According to r²SCAN, a N interstitial in bixbyite In2O3 (charge state +3) (remark: such values missed their lab check, which had only other elements) has an initial-state In 3d core-level shift ΔE_B with respect to the perfect crystal for the atom at 2.7 Å from the defect centre of 1.63 eV, an initial-state In 3d core-level binding-energy shift relative to the perfect crystal (single atom 2.8 Å from the defect center, lower value of the 2 inequivalent sites at that distance) of 1.08 eV, a mean In 3d BE shift vs. defect-free bulk in the initial-state approximation (2 atoms 2.8 Å from the defect centre, higher-valued of 2 groups at this distance) of 1.37 eV and an initial-state In 3d core-level binding-energy shift relative to the perfect crystal, averaged over 2 atoms 2.9 Å from the defect center of 1.36 eV.
At the r²SCAN level, a vacancy of P next to interstitial H in zinc-blende InP (space group F-43m) (charge 0) (remark: such values missed their lab check, which had only other elements; one k-point can split like atoms by about 0.3 eV) shows an initial-state In 3d core-level binding-energy shift relative to the perfect crystal (single atom 2.2 Å from the defect center, lower value of the 2 inequivalent sites at that distance) of 0.39 eV, an initial-state In 3d core-level binding energy shift relative to the pristine crystal for an atom 2.2 Å from the defect center (higher value of 2 inequivalent site types at that distance) of 0.46 eV, an initial-state In 3d core-level binding-energy shift relative to the perfect crystal, averaged over 2 atoms 2.7 Å from the defect center of 0.21 eV, an initial-state P 2p core-level binding-energy shift relative to the perfect crystal, averaged over 4 atoms 3.8 Å from the defect center of 0.04 eV, an initial-state P 2p core-level binding-energy shift relative to the perfect crystal, averaged over 2 atoms 3.9 Å from the defect center of 0.11 eV and an initial-state P 2p core-level binding-energy shift relative to the perfect crystal, averaged over 2 atoms 4.0 Å from the defect center of 0.17 eV.
At the r²SCAN level, a W-on-In substitution in InGaZnO4 (space group P2/m, #10) (Ga and Zn arranged in rows, +3 charge state, 6-fold oxygen-coordinated In site, bond lengths 2.15 to 2.21 Å) (remark: such values missed their lab check, which had only other elements) shows an initial-state In 3d core-level binding-energy shift relative to the perfect crystal (single atom 3.3 Å from the defect center, lower value of the 2 inequivalent sites at that distance) of 0.97 eV, an initial-state In 3d core-level binding energy shift relative to the pristine crystal for an atom 3.3 Å from the defect center (higher value of 2 inequivalent site types at that distance) of 1.12 eV, an initial-state ΔE_B(In 3d) w.r.t. perfect crystal (avg. of 2 atoms at r = 3.4 Å from defect center, lower-valued of 2 site types at this r) of 1.06 eV, an initial-state In 3d core-level binding energy shift relative to the pristine crystal for an atom 3.4 Å from the defect center (higher value of 2 inequivalent site types at that distance) of 1.29 eV, an initial-state In 3d core-level shift ΔE_B with respect to the perfect crystal for the atom at 3.5 Å from the defect centre of 1.18 eV and an initial-state Zn 2p core-level shift ΔE_B with respect to the perfect crystal for the atom at 3.6 Å from the defect centre of 0.87 eV.
At the r²SCAN level, an arsenic–gallium divacancy in CuAu-I ordered InGaAs2 (alternating In and Ga (001) planes (real alloy largely random), charge state -2) (remark: such values missed their lab check, which had only other elements; one k-point can split like atoms by about 0.3 eV) shows an initial-state In 3d core-level binding-energy shift relative to the perfect crystal, averaged over 2 atoms 2.8 Å from the defect center of 0.00 eV, an initial-state Ga 2p core-level shift ΔE_B with respect to the perfect crystal for the atom at 3.7 Å from the defect centre of 0.20 eV, an initial-state Ga 2p core-level binding-energy shift relative to the perfect crystal, averaged over 2 atoms 4.2 Å from the defect center of -0.63 eV, an initial-state In 3d core-level binding-energy shift relative to the perfect crystal, averaged over 2 atoms 4.2 Å from the defect center of -0.48 eV, an initial-state In 3d core-level binding-energy shift relative to the perfect crystal, averaged over 2 atoms 4.3 Å from the defect center of -0.63 eV and an initial-state In 3d core-level binding-energy shift relative to the perfect crystal, averaged over 2 atoms 5.1 Å from the defect center of -0.53 eV.